At the DFT-PBEsol level, trigonal Mg3Pd4Al2 (P-3m1) (at the lattice parameters of Mg3Pd4Hg2) (remark: doubtful) shows a density of states N(E) averaged over approximately EF ± 0.2 eV of 0.380 states/eV per atom. At the rev-vdW-DF2 level, 1T-zirconium(IV) telluride (P-3m1) shows a density of states N(E) averaged over approximately EF ± 0.2 eV of 0.336 states/eV per atom, an average electron speed at the Fermi level of 4.822 10⁵ m/s, an isotropic shear modulus μ (Hill approximation) of 22.25 GPa, a VRH-averaged elastic modulus E of 53.48 GPa, a c11 of 72.44 GPa and a c12 of 14.50 GPa. According to DFT-PBEsol, cubic UNi4Al (F-43m) (+3% equibiaxial strain in (001)) (remark: doubtful: the average over energy may be far from the value at the Fermi level itself, and can even change the other way) has a density of states N(E) averaged over approximately EF ± 0.2 eV of 1.499 states/eV per atom. At the vdW-DF3-opt2 level, rhombohedral Hf4Co2Cu (R-3m) ([0001] axis strained uniaxially by +2.4%) shows a density of states N(E) averaged over approximately EF ± 0.2 eV of 0.986 states/eV per atom. At the v2-sregTM level, tetragonal ScPd6Sb (P4/mmm) ((100) in-plane biaxial strain of +2.4%, no out-of-plane cell relaxation) shows a density of states N(E) averaged over approximately EF ± 0.2 eV of 0.376 states/eV per atom. According to DFT-r2SCAN, Co3CuIn2 (P3m1) (at 4.5 GPa) has a density of states N(E) averaged over approximately EF ± 0.2 eV of 0.703 states/eV per atom, a spin polarization near EF of -58.82 % and a highest spin magnetic moment among all atomic sites of 1.883 μB. At the TM level, monoclinic PtFePdNi (P2/m) shows a density of states N(E) averaged over approximately EF ± 0.2 eV of 0.852 states/eV per atom, an average electron speed at the Fermi level of 3.403 10⁵ m/s, a spin polarization near EF of -60.80 % and a highest spin magnetic moment among all atomic sites of 3.087 μB. According to DFT-PBEsol, orthorhombic TiPdSi2 (Pmmm) has a density of states N(E) averaged over approximately EF ± 0.2 eV of 0.469 states/eV per atom, an average electron speed at the Fermi level of 4.382 10⁵ m/s, an isotropic shear modulus μ (Hill approximation) of 24.24 GPa, a VRH-averaged elastic modulus E of 69.35 GPa, a ν (Hill average) of 0.430 and a vL (polycrystal) of 5.600 km s⁻¹. At the DFT-HSE06 level, trigonal Co5Ge (P-3m1) (P = 2.5 GPa) shows a density of states N(E) averaged over approximately EF ± 0.2 eV of 0.407 states/eV per atom, a spin polarization near EF of -45.85 % and a highest spin magnetic moment among all atomic sites of 2.228 μB. At the HSE12s level, orthorhombic TaMo3Pt2Co2 (Fmm2) (remark: doubtful: the k-mesh, or the interpolation on it, may be too coarse) shows a density of states N(E) averaged over approximately EF ± 0.2 eV of 0.376 states/eV per atom. According to HISS, hexagonal KPtH3 (P63/mmc) (remark: doubtful) has a density of states N(E) averaged over approximately EF ± 0.2 eV of 0.068 states/eV per atom. According to SCAN, MgHf3C (Pm-3m) has a density of states N(E) averaged over approximately EF ± 0.2 eV of 0.407 states/eV per atom. According to BEEF-vdW, Hf2V3Os (R-3m) (remark: doubtful: the average over energy may be far from the value at the Fermi level itself, and can even change the other way) has a density of states N(E) averaged over approximately EF ± 0.2 eV of 0.947 states/eV per atom. According to DFT-r2SCAN, NiAu8 (I4/mmm) (+2% uniaxial strain along [100], other dimensions held) has a density of states N(E) averaged over approximately EF ± 0.2 eV of 0.375 states/eV per atom, a strain energy of 3.631 meV atom⁻¹ and a uniaxial tensile stress (negative in compression) of 3.318 GPa. At the DFT-r2SCAN level, hexagonal LaCuGe (P-6m2) shows a density of states N(E) averaged over approximately EF ± 0.2 eV of 0.549 states/eV per atom and an average electron speed at the Fermi level of 2.506 10⁵ m/s. At the DFT-HSE06 level, tetragonal La2Cu4P3 (I-4m2) shows a density of states N(E) averaged over approximately EF ± 0.2 eV of 0.334 states/eV per atom. At the DFT-HSE06 level, orthorhombic Co5Ni3Pd2 (Amm2) shows a density of states N(E) averaged over approximately EF ± 0.2 eV of 0.316 states/eV per atom, a spin polarization near EF of -31.12 % and a highest spin magnetic moment among all atomic sites of 2.239 μB. At the DFT-PBEsol level, hexagonal HfMoN2 (P-6m2) shows a density of states N(E) averaged over approximately EF ± 0.2 eV of 0.374 states/eV per atom. According to DFT (LDA), WV2S4Se2 (P3m1) has a density of states N(E) averaged over approximately EF ± 0.2 eV of 0.517 states/eV per atom, a spin polarization near EF of -32.89 % and a highest spin magnetic moment among all atomic sites of 0.713 μB. According to GFN1-xTB (tight binding), 1T-NbS2 (P-3m1) (-1.5% uniaxial strain along [0001], other dimensions held) has a density of states N(E) averaged over approximately EF ± 0.2 eV of 1.118 states/eV per atom, an average electron speed at the Fermi level of 2.059 10⁵ m/s, a strain energy of 2.481 meV atom⁻¹ and a uniaxial tensile stress (negative in compression) of -3.443 GPa. According to PBEsol+SOC, orthorhombic CeAuOS (Cmme) (strained +1.8% in shear between [010] and [001]) (remark: doubtful: the run may have ended in a false, metastable or unconverged electronic or spin state) has a density of states N(E) averaged over approximately EF ± 0.2 eV of 1.691 states/eV per atom, a highest spin magnetic moment among all atomic sites of 0.673 μB and a max. abs. orbital moment on a single atom of 0.701 μB. According to DFT-PBEsol, tetragonal Au5Zn3 (P4/mmm) (P = 5 GPa) has a density of states N(E) averaged over approximately EF ± 0.2 eV of 0.235 states/eV per atom. According to DFT-r2SCAN, monoclinic RbRuS2 (C2/c) (P = 6 GPa) (remark: doubtful: the average over energy may be far from the value at the Fermi level itself, and can even change the other way) has a density of states N(E) averaged over approximately EF ± 0.2 eV of 0.528 states/eV per atom. At the M11-L level, trigonal TiCo2NiSi5 (P3m1) ([11-20] axis strained uniaxially by +1.6%) shows a density of states N(E) averaged over approximately EF ± 0.2 eV of 0.380 states/eV per atom.